Calculated properties

compound	space group	case	theory	remark	result
F-terminated m-HfO₂(1̄11) (18.3 F nm⁻²)	-	C atom (bonded to O and Co; C-O 1.18 Å, C-Co 1.67 Å) of intact adsorbed CoCp(CO)2, at a coverage of 0.76/nm²	HSE06 ΔSCF on r2SCAN+rVV10 geometries	its lab check passed, but had no case like this; the surface is metastable, as it has a lower form; a bond of the surface opens; less sure, as electrons probably drifted into a level that the hole pulls down	core-level C 1s binding energy (from the vacuum level of the adsorbate-free surface, calibrated to one measured line) 293.46 eV
non-crystalline In–Ga–Zn oxide with [In]:[Ga]:[Zn] = 1:2:1	-	O atom (bonded to 1 In and 2 Ga; 2.73 Å from the defect) at an O vacancy holding two H (charge +2; as one H on metal and a hydroxyl; the missing O was bonded to 2 In, 1 Ga and 1 Zn; nearest metals Zn at 2.0 Å, In at 2.2 Å, In at 2.3 Å, Ga at 2.5 Å and In at 3.4 Å)	r2SCAN meta-GGA	not checked against measurements; a learned potential made the glass; without the cell's charged background, about 0.2 eV higher per unit of positive charge; with the core hole its sign may differ	initial-state O 1s binding-energy shift (relative to its element's mean in the defect-free film) 0.61 eV; initial-state O 1s binding-energy shift (relative to the same atom without the defect) 0.54 eV
non-crystalline In-Ga oxide of metal composition In:Ga = 2:1	-	O atom (bonded to 1 In and 2 Ga; 3.00 Å from the defect) at an O vacancy holding one H (charge -1; as H on metal; the missing O was bonded to 2 In and 1 Ga; nearest metals Ga at 1.9 Å, In at 2.2 Å, In at 2.3 Å, In at 3.0 Å and In at 3.6 Å)	r2SCAN meta-GGA	not checked against measurements; a learned potential made the glass; it may ionize in a larger cell; metals trap two of the electrons, and in HSE06 such forms are almost never as stable as charge +1; includes a lasting rearrangement of the glass; without the cell's charged background, about 0.2 eV higher per unit of positive charge; with the core hole its sign may differ	initial-state O 1s binding-energy shift (relative to its element's mean in the defect-free film) 0.50 eV; initial-state O 1s binding-energy shift (relative to the same atom without the defect) 0.07 eV
aqueous half-reaction [TiOF(H2O)4]⁺ + e⁻ ⇌ [TiF(OH)2(H2O)3]	-	-	LC-ωPBE-D3(BJ)/SMD//B3LYP-D4 with no outer waters and a literature proton hydration energy	the same calculation in ωB97M-V/SMD missed its lab check; the method's mean absolute error on like measurements is 0.44 V	standard reduction potential vs SHE -0.34 V
the aqueous equilibrium [Ru(CH3N5)2(OH)2(H2O)2]⁺ ⇌ [Ru(CH2N5)(CH3N5)(OH)2(H2O)2] + H⁺	-	ligand, in any protonation state: 5-aminotetrazolate	ωB97M-V/SMD//B3LYP-D4 with no outer waters and a literature proton hydration energy	this method missed its lab check; the method's mean absolute error on like measurements is 4.1 log units	pKa at 25 °C 3.7; standard Gibbs energy of reaction at 25 °C 21.0 kJ/mol
near-interfacial V_O defect with one N atom added, a-SiO₂ on a-InGaZnO₄	-	5.6 angstroms inside the SiO₂ (amorphous) from interface 1	HSE06 hybrid DFT	one site in one model	net spin moment (charge state +3) 2 μB; length of the N atom's shortest bond, to O (charge state +3) 1.233 Å; intrinsic atomic orbital (IAO) charge of the N atom (charge state +3) 0.00 e; largest Hirshfeld spin of one atom, on N (charge state +3) 1.23 μB
elementary step TiBr₄* → TiBr₃* + Br* on Al₃Ti(110) (Al termination) with C₂H₅ pre-adsorbed at 5.7 per nm²	-	in-plane cell area 1.4 nm²	harmonic transition-state theory on RPBE//rev-vdW-DF2	the barrier may be too high, as the path starts above the reactants' lowest state; the program warned about an electronic state; the layer rearranges into a higher form than its reference, and a lower one may exist; only an estimate, as no saddle converged; may be too fast, as any rise to the separated fragments isn't counted	log10 of the reaction probability per collision from the gas (300 °C, if the layer doesn't block it) -22.7
ruthenium monoaluminide	Pm3̄m, cubic	vacancy-mediated scandium diffusion, Al sublattice, paired with V_Al, rich limits at the elemental references or the onset of spontaneous vacancy formation, other compounds not considered	PBEsol on r2SCAN geometries	the same calculation in r2SCAN missed its lab check; a structure wasn't relaxed in its final electronic state; an upper bound; the vacancy wasn't relaxed in its final electronic state; diffusion in real samples may be far faster	activation energy of diffusion with equilibrium vacancies (Ru-rich) 5.74 eV; activation energy of diffusion with equilibrium vacancies (Al-rich) 7.00 eV
non-crystalline Ga-Zn oxide of metal composition Ga:Zn = 2:1	-	Ga atom (bonded to 5 O; to 4 O without the defect; 1.87 Å from the defect) at an O vacancy (charge +2; the missing O was bonded to 3 Ga; nearest metals Ga at 1.9 Å, Ga at 1.9 Å, Ga at 2.1 Å, Ga at 3.2 Å and Zn at 3.5 Å)	LAK on r2SCAN geometries	such values missed their lab check; a learned potential made the glass; includes a lasting rearrangement of the glass	quadrupole coupling C_Q of ⁷¹Ga 19.5 MHz
reaction Ru(EtCp)(dmpd)* → Ru(dmpd)* + (EtCp)* on Ru(10-15) precovered with 1.2 (EtCp) per nm²	-	1.69 nm² cell, dmpd: 2,4-dimethylpentadienyl	rev-vdW-DF2	this method missed its lab check on clean surfaces' barriers; the barrier may be far too high, as the path may not begin at the reactant's lowest pose; the saddle is mainly another motion than the bond's breaking	activation barrier from the adsorbed reactant 1.08 eV; energy of the transition state relative to the gas-phase reactant -2.69 eV
non-crystalline In–Ga–Zn oxide with [In]:[Ga]:[Zn] = 1:3:6	-	7 In atoms, no defects, quench #6	r2SCAN meta-GGA	such values missed their lab check, which had only other elements; a learned potential made the glass	mean size of the quadrupole coupling C_Q of ¹¹⁵In (over all) 178 MHz; mean size of the quadrupole coupling C_Q of ¹¹⁵In (over the 4 bonded to 5 O) 194 MHz; mean size of the quadrupole coupling C_Q of ¹¹⁵In (over the 3 bonded to 6 O) 157 MHz
Te-substituted 2H-WS₂ (P63/mmc, 2.08% of S replaced, N_Te = 7.7×10²⁰ cm⁻³)	-	layered crystal in bulk form, neutral dopant superlattice, r2SCAN+rVV10 cell parameters of the undoped host, SOC excluded	r2SCAN on r2SCAN+rVV10 geometries	not checked against measurements	dopant scattering potential for electrons (rms matrix element times cell volume, between states 0.66 Å⁻¹ apart and 0.00 eV from the band edge) 21 eV Å³
the reactant complex of the gas-phase oxidative addition Ir(MeCp) + H2S → IrH(MeCp)(SH)	-	triplet	PBE0-D3(BJ)//ωB97X-D3(BJ)	not checked against measurements; strong spin-orbit coupling is left out	enthalpy at 298 K relative to the separated reactants -171.5 kJ/mol
N-on-O substitution near the SiO₂/polar GaN interfaces	-	amorphous SiO₂ on GaN(0001̄) (N face), interface no. 2, 6.0 Å from the interface into the SiO₂, site with 2 Si nearest neighbours	r2SCAN meta-GGA	one site in one model; the same calculation in HSE06 missed its lab check	effective correlation energy U (charge 0) 2.37 eV
wurtzite ZnO	P63mc	Ru on Zn's site, charge 0, spin 2, about Cs symmetry, nucleus: O with 4 Zn at 1.98 to 1.99 Å, 3.11 Å from the atom with the most spin	r2SCAN on HSE06 geometries	-	quadrupole coupling eQVzz/h of ¹⁷O -0.23 MHz; net spin on the atom (in its Voronoi cell) 0.022 electrons
alpha-aluminum(III) oxide	-	Ca(Al)-La(Al) complex, charge 0, spin 1/2, about C1 symmetry, nucleus: Ca with 6 O at 2.03 to 2.47 Å, part of the defect, 2.47 Å from the atom with the most spin	HSE06 hybrid DFT	the isotropic part lacks core polarization	principal ⁴³Ca hyperfine value (smallest in size) 3.68 MHz; principal ⁴³Ca hyperfine value (middle in size) 4.25 MHz; principal ⁴³Ca hyperfine value (largest in size) 4.43 MHz